Simulation summary

We ran r2SCAN+rVV10 on zinc blende Al0.75Sc0.25N with As on 2.08% of the anion sites (stress-free, one quasi-random Al36Sc12N47As cell) and found that its ECN of Al is 3.9, its average bond length l_av of Al is 1.909 angstrom, its ECN of Sc is 4.0, its average bond length l_av of Sc is 2.075 angstrom, its ECN of N is 3.8 and its average bond length l_av of N is 1.935 angstrom.
We ran PBEsol on intergranular diffusion of sulfur along the Σ5(310)[001] symmetrical tilt boundary of bcc molybdenum (remark: the same calculation in r2SCAN missed its lab check) and found that its diffusion activation energy along [001], including any defect formation is 1.23 eV, its diffusion activation energy along [1-30], including any defect formation is 1.23 eV, its activation energy difference relative to bulk diffusion, along the easiest direction is -1.88 eV and its activation energy in the easiest direction minus the bulk value, plus the segregation energy is -3.93 eV.
We ran LAK on r2SCAN geometries on an O atom (bonded to 2 In, 1 Ga and 1 Zn at 1.89 to 2.43 Å) in amorphous phase of In-Ga-Zn-O with 2:3:1 cation stoichiometry (defect-free, quenched sample 5) (remark: such values missed their lab check; a learned potential made the glass) and found that its ¹⁷O C_Q is -3.54 MHz.
When the etch step Br2(g) → Br (held as an anion, near the surface but with no covalent bond to it) + Br (on a further Ge and a further Ge), with the surface's Ge-Ge parted (the first reaction of Br2 near the Ge-Ge back bond of (*Ge)2GeBr2; once the site has reacted with 1 HBr) on Ge(100)-(2×1), with one H on each dimer atom (1.28 nm² cell) is calculated with transition-state theory on rev-vdW-DF2//r2SCAN+rVV10 (remark: r2SCAN+rVV10 missed its lab check on barriers; another bond may react more easily), the base-10 logarithm of the reaction rate in s⁻¹ per unoccupied site, starting from the gaseous reactant at 1 Torr and 250 °C is 4.0, the base-10 logarithm of the reaction rate in s⁻¹ per unoccupied site, starting from the gaseous reactant at 1 Torr and 600 °C is 3.3, the log10 of the rate constant in s⁻¹ for reaction from the adsorbed state at 25 °C is 7.7, the log10 of the rate constant in s⁻¹ for reaction from the adsorbed state at 250 °C is 9.6 and the log10 of the rate constant in s⁻¹ for reaction from the adsorbed state at 600 °C is 10.6.
When a defect pair of silicon incorporated on the aluminum sublattice and silicon incorporated on the aluminum sublattice in AlN (aluminum nitride) (charge 0, C1 but nearly Cs symmetry, atom: the defect's Si with the shorter distance to its nearest N, with 4 N as neighbours) is calculated with r2SCAN, the largest principal self-force constant with all other atoms frozen is 36.9 eV/Å², the self-force constant along the middle principal axis with the rest of the lattice frozen is 29.3 eV/Å² and the self-force constant along the softest principal axis with the rest of the lattice frozen is 27.8 eV/Å².
We ran PBEsol on HSE06 geometries on S on O's site next to Zr on Si's site in alpha-quartz SiO2 (space group P3221) (charge +1, spin 1/2, about C1 symmetry, nucleus: O with 2 Si at 1.60 to 1.62 Å, 3.05 Å from the atom with the most spin, the lower in isotropic coupling's size of 2 such) and found that its a_iso(¹⁷O) is -1.80 MHz, its uniaxial hyperfine constant b of the oxygen-17 nucleus (A∥ = a + 2b) is -3.15 MHz, its ¹⁷O quadrupole coupling constant is -4.71 MHz and its atomic spin population (Voronoi partitioning) is 0.019 electrons.
When gaseous BMe(SiMe3) (name: methyl(trimethylsilyl)boron) is calculated with ωB97M-V//ωB97X-D3(BJ) (remark: not checked against measurements), the adiabatic IP is 5.84 eV.
We ran PBEsol on adsorbed atomic H on the (110) surface of NiAl (space group Pm-3m) (unreconstructed, with the step along [1-11], on the vicinal (5 4 -1) surface with terraces 10.5 Å wide, one H per 9.9 Å of step, with H in the terrace's middle, bonded to 1 Ni of the terrace) and found that its height above the unrelaxed terrace, the lower of its 2 distinct values is 1.15 angstrom, its maximum of the 2 distinct heights above the unrelaxed terrace is 1.41 angstrom, its distance from hydrogen to the closest nickel atom (lesser of 2 distinct values) is 1.49 angstrom and its d_min(H–Ni), higher of 2 distinct values is 1.56 angstrom.
We ran RPBE//rev-vdW-DF2 on the reaction Ni(tmeda)Cl2* → Ni(CH3N(CH2)CH2CH2N(CH3)CH3)Cl2* + H* on Ni/Si-terminated NiSi(111) precovered with 2.6 H per nm² (1.54 nm² cell, tmeda: tetramethylethylenediamine) (remark: an adsorbed state may be short-lived; only an estimate, as no saddle converged; may be bound too weakly, as this method favours another spin) and found that its forward activation barrier from the adsorbed reactant is 2.45 eV.
When a vacuum-separated Hf0.5Zr0.5O2 (001) slab containing 6 cation layers and constructed from the monoclinic structure (space group P21/c) (Hf and Zr in alternate planes, 2×1 cell, bare, doped with 1 Mg for Hf and 1 O vacancy per 53 Å² cell, dopants in the outermost cation layer at the face with the lower vacuum level before doping) is calculated with r2SCAN+rVV10 (remark: not checked against measurements; the k-mesh can miss a band edge), the E_vac − E_VBM at the face with the higher vacuum level before doping is 7.96 eV, the ionization energy of the face with the lower pre-doping vacuum level is 6.90 eV, the χ, face with the higher vacuum level pre-doping is 3.75 eV, the electron affinity at the face with the lower vacuum level before doping is 2.69 eV and the theoretical VBM–CBM gap (counting any surface states) is 4.21 eV.
We ran HSE06 on interstitial zinc (Zn_i) diffusion in anatase (titanium dioxide) (path: the lowest for long-range travel, charge +2) (remark: not checked against measurements) and found that its activation barrier for hopping is 0.66 eV, its migration volume ΔV_m = ∂E_m/∂P is 2.1 Å3, its strain derivative of the migration barrier for biaxial strain in the (001) plane (tensile positive) is 54 meV/%, its minimum strain derivative of the migration barrier over orientations, uniaxial stress along [100] (tensile strain positive) is -60 meV/% and its largest (most positive) strain coefficient of the migration energy among orientations, under uniaxial tension along [100] is 103 meV/%.
We ran harmonic transition-state theory on r2SCAN+rVV10//rev-vdW-DF2 on the reaction Ir(CH2CHCH2)(CO)3* + O* → Ir(CH2CHCH)(CO)3* + OH* on Ir(111) precovered with 7.4 O per nm² (1.61 nm² cell) (remark: the same calculation in rev-vdW-DF2 missed its lab check on clean surfaces' barriers; a ligand is bound by another atom than usual; an adsorbed state may be short-lived; the barrier may be far too high, as the path may not begin at the reactant's lowest pose; may be too fast, as any rise to the separated fragments isn't counted) and found that its log10(k_f/s⁻¹) at 200 °C, per site at unit coverages is -3.5, its log10(k_f/s⁻¹) at 300 °C, per site at unit coverages is -0.5 and its log10(k_f/s⁻¹) at 400 °C, per site at unit coverages is 1.7.
When a defect pair of titanium incorporated on the hafnium sublattice and silicon incorporated on the hafnium sublattice in monoclinic hafnium oxide (space group P21/c) (charge +1, spin 1/2, about C1 symmetry, nucleus: Si with 5 O at 1.70 to 1.88 Å, part of the defect, 1.77 Å from the atom with the most spin) is calculated with HSE06 (remark: a lower, rearranged state exists; the isotropic part lacks core polarization), the ²⁹Si principal hyperfine coupling constant (smallest in magnitude) is 16.2 MHz, the middle principal silicon-29 HFC value by magnitude is 17.6 MHz and the ²⁹Si A-tensor eigenvalue of greatest magnitude is 18.0 MHz.
When the reaction Ga* + 3 F* + 3 Htfac(g) → Ga vacancy + Ga(tfac)3(g) + 3 HF(g) (tfac = trifluoroacetylacetonate) at a top Ga atom (originally bonded to 5 F) on GaF3(01-12) at its fivefold site (2.01 nm² cell) is calculated with ωB97M-V//r2SCAN+rVV10 (remark: r2SCAN+rVV10 missed its lab check on which materials etch), the ΔE_overall per atom removed is 3.02 eV.
We ran r2SCAN on an O atom (bonded to 3 Ga; 3.76 Å from the defect) at interstitial H (charge -1; as a hydroxyl; nearest metals Ga at 2.6 Å, In at 2.7 Å, Ga at 2.8 Å, Ga at 2.9 Å and Ga at 3.2 Å) in amorphous In-Ga mixed oxide with a molar In-to-Ga ratio of 1:5 (remark: such values missed their lab check; a learned potential made the glass; metals trap two of the electrons, and in HSE06 such forms are almost never as stable as charge +1; includes a lasting rearrangement of the glass; the sign means little, as η is near 1) and found that its ¹⁷O C_Q is 4.36 MHz and its EFG asymmetry parameter η is 0.99.
We ran HSE06 on r2SCAN geometries on a Ga atom (bonded to 5 O; 3.44 Å from the defect) at an O vacancy holding one H (charge -1; as H on metal; the missing O was bonded to 1 In, 1 Ga and 2 Zn; nearest metals Zn at 1.9 Å, Zn at 2.0 Å, Ga at 2.0 Å, In at 2.2 Å and Zn at 2.8 Å) in amorphous phase of In-Ga-Zn-O with 1:3:6 cation stoichiometry (remark: such values missed their lab check; a learned potential made the glass; it may ionize in a larger cell; metals trap two of the electrons, and in HSE06 such forms are almost never as stable as charge +1) and found that its ⁷¹Ga C_Q is -15.2 MHz.
We ran r2SCAN on TaAl3 (tantalum trialuminide) (space group I4/mmm) (D022 structure, in compression along [001], other stresses relaxed) and found that its shortest interatomic distance d(Ta–Al) at the highest stress for pairs that were neighbours before straining is 2.71 angstrom, its maximum Ta–Al bond length at peak stress (bonds as defined in the unstrained crystal) is 2.84 angstrom, its d_min(Al–Al) at peak stress (neighbor pairs of the unstrained lattice) is 2.71 angstrom and its max. Al-Al interatomic distance at max. stress (zero-strain neighbor list) is 2.84 angstrom.
We ran HSE06 on a Si vacancy containing 3 H atoms close to the interface between Si3N4 and the underlying Si(001) (3.8 Å into the Si from interface 1) (remark: one site in one model; the defect moves or rebonds away from this site; includes a wider rearrangement of the stack; not checked against measurements) and found that its binding energy (positive if bound) relative to 3 separate atoms of interstitial H 8.5 Å into the Si (Fermi level at the CBM of Si) is 5.60 eV.
When a Si dangling bond (backed by three Si) near the interface of HfO2 on Si(001) (0.7 Å into the Si from interface 2, the lower (001) face of Si against HfO2, total charge 0, reaction: Si-H → H in one of that atom's back bonds) is calculated with HSE06 + transition-state theory with a kT/h prefactor (remark: one path at one site in one model; this method missed its lab check), the order of magnitude, log10(k/s⁻¹), of the forward rate with zero-point vibrational energy correction at 125 °C is -2.9 and the order of magnitude, log10(k/s⁻¹), of the forward rate with zero-point vibrational energy correction at 400 °C is 3.8.
We ran HSE06 ΔSCF on an O atom (bonded to 2 Ge at 1.73 to 1.80 Å with an angle of 140°; 3.7 Å from the defect's centre; 1.8 Å into the amorphous GeO2 from the interface) at a Ge dangling bond (backed by three Ge) (charge -1; 0.6 Å into the Ge from the interface) in a stack of GeO2/Ge(001) (remark: atoms' shifts narrowly missed their lab check; one small model of the interface) and found that its E_B(O 1s, with defect) − E_B(O 1s, same atom without defect) is -0.50 eV.
When Sr on Ga's site in GaAlSb2 (space group P-4m2) (an ordered alloy) is calculated with r2SCAN+rVV10 with HSE06 band edges (remark: spin-orbit coupling matters here, and is left out; this method missed its lab check), the trap level E_t − E_v (0/-1) is 0.09 eV and the trap depth E_c − E_t (0/-1) is 1.00 eV.
We ran ωB97M-V//r2SCAN+rVV10 on the ligand transfer F* + CCl4 → Cl* + CFCl3, which hands Cl to a top Al atom (originally bonded to 2 O and 2 F) on fluorinated α-Al2O3 (0001) surface with an F coverage of 10.2 nm⁻² (1.37 nm² cell) (remark: r2SCAN+rVV10 missed its lab check on barriers; the starting site has a lower form) and found that its E(TS) − E(adsorbed state) is 0.64 eV, its transition-state energy relative to the separated reactants is 0.21 eV, its energy barrier of the back reaction from the adsorbed products is 0.61 eV and its overall activation energy with desorption included, taken as the largest climb from any state to a later one is 0.64 eV.
When a C atom (in CH3In; bonded to 3 H and In) of reacted InMe3 (split into CH3ClIn (with Cl from the slab, on Si) and C2H6 (with no bond to the surface)) on Si0.5Ge0.5(100)-(2×1):Cl with one Cl per dimer atom (coverage 0.82 per nm²) is calculated with r2SCAN ΔSCF on r2SCAN+rVV10 geometries (remark: its lab check passed, but had no case like this; one random arrangement of the alloy; other products may be lower), the C 1s binding energy (referenced to the vacuum level of the adsorbate-free surface, calibrated to one measured line) is 288.78 eV.
When the metal atom (of those within 4 Å) whose 1s level changes most at interstitial H (charge +1) in amorphous phase of In-Ga-Zn-O with 1:4:1 cation stoichiometry is calculated with HSE06 ΔSCF on r2SCAN geometries (remark: not checked against measurements; a learned potential made the glass; without the cell's charged background, about 0.2 eV higher per unit of positive charge; some sites include a lasting rearrangement of the glass), the Zn 2p XPS binding-energy shift from the element's average in the defect-free film (lowest of 5 sites occupied by Zn) is -0.27 eV and the Zn 2p core-level binding energy shift relative to the Zn average in the defect-free film (maximum over 5 sites where the atom is Zn) is 0.99 eV.
We ran HSE06 on zinc incorporated on the magnesium sublattice in MgO (magnesium oxide) (charge +1, spin 1/2, about D2h symmetry, nucleus: O with 6 Mg at 2.09 to 2.12 Å, 3.01 Å from the atom with the most spin, mean of 4 alike) and found that its smallest-magnitude principal value of the ¹⁷O hyperfine tensor is 1.19 MHz, its ¹⁷O HFC principal value A_ii (second largest in magnitude) is 1.19 MHz, its principal component of A(¹⁷O) with the largest absolute value is -4.36 MHz and its core-polarization contribution to the ¹⁷O isotropic hyperfine coupling constant is 1.48 MHz.
When an ordered monolayer of the carboxylic acid C5H10O2 (R-COOH → RCOO* + ½ H2, R = butyl) on bare Al(111) substrate (4.84 molecules per nm², 1 per cell) is calculated with optB88-vdW on rev-vdW-DF2 geometries (remark: not checked against measurements; a thicker slab binds a little more weakly), the ΔE_rxn per molecule (vs uncoated surface + gas, negative if favourable) is -2.29 eV.
When the fourth intermediate in the aqueous cleavage of the Si-O bond of SiF3-OAl(OH)3⁻ (a cluster model of a silicate of Al) by water (3 further explicit waters, in pure water, associative path; at this point: adduct) is calculated with ωB97M-V/SMD//B3LYP-D4, the Wiberg bond index (WBI) for the Si-O bond to the departing group is 0.42, the net atomic charge of the silicon centre from intrinsic atomic orbitals is 1.96 e and the leaving-oxygen IAO charge is -0.85 e.
When Si on Hf's site next to a vacancy of Hf in HfSiO4 (space group I41/amd) (charge -1, spin 1/2, about C1 symmetry, nucleus: Hf with 8 O at 1.98 to 2.36 Å, 2.36 Å from the atom with the most spin) is calculated with HSE06 (remark: the isotropic part lacks core polarization), the ¹⁷⁷Hf Fermi contact hyperfine interaction is -11.9 MHz and the ¹⁷⁷Hf anisotropic hyperfine parameter b (A∥ = a + 2b) is -0.49 MHz.
We ran LAK on r2SCAN geometries on an O atom (bonded to 2 In and 2 Zn; 2.42 Å from the defect) at an O vacancy (charge +2; the missing O was bonded to 2 In and 2 Zn; nearest metals Zn at 2.1 Å, Zn at 2.3 Å, In at 2.4 Å, In at 2.4 Å and Zn at 2.8 Å) in amorphous In-Zn mixed oxide with a molar In-to-Zn ratio of 1:2 (remark: such values missed their lab check; a learned potential made the glass; includes a lasting rearrangement of the glass) and found that its ¹⁷O C_Q is -3.13 MHz.
We ran r2SCAN+rVV10 on a single adatom of Ti on a one-layer-thick WS2 sheet (remark: this method missed its lab check on barriers; the adatom is metastable, as it's lower once it enters or rearranges the surface; it may sink or react before it hops) and found that its hopping barrier along the easiest diffusion direction is 0.414 eV.
When an ordered monolayer of the alkyne C10H18 (R-C≡CH → RCC* + ½ H2, R = octyl) on bare Ta(110) substrate (4.35 molecules per nm², 1 per cell) is calculated with rev-vdW-DF2 (remark: this kind of calculation missed its lab check; such tilts were far too large), the angle between the chain axis and the surface normal is 38 °.
When the (210) face of Rh (rhodium) (space group Fm-3m) (unreconstructed, vicinal to (110)) is calculated with RPBE on rescaled PBEsol geometries (remark: not checked against measurements), the surface energy is 2.28 J/m2.